Calculated properties

With r2SCAN on HSE06 geometries, we obtain for Co replacing Hf in monoclinic HfO$_{2}$ (P2$_{1}$/c) (charge -1, spin 2, about C1 symmetry, nucleus: O with 3 Hf at 2.10 to 2.19 Å and 1 Co at 2.31 Å, 2.31 Å from the atom with the most spin) (remark: in a test radical the isotropic part was over 25% off the all-electron value) an isotropic ¹⁷O hyperfine coupling a of -8.68 MHz and an axial ¹⁷O hyperfine coupling b (A∥ = a + 2b) of -2.59 MHz.
With DD-PBE0 on HSE06 geometries, we obtain for Cu at an interstitial site in low quartz (SiO$_{2}$) (charge 0, spin 1/2, about C2 symmetry, nucleus: O with 2 Si at 1.62 Å, 4.57 Å from the atom with the most spin, mean of 2 alike) (remark: this charge is never the stable one) an isotropic ¹⁷O hyperfine coupling a of -4.43 MHz, an axial ¹⁷O hyperfine coupling b (A∥ = a + 2b) of -1.10 MHz, a quadrupole coupling eQVzz/h of ¹⁷O of -5.05 MHz and a net spin on the atom (in its Voronoi cell) of 0.006 electrons.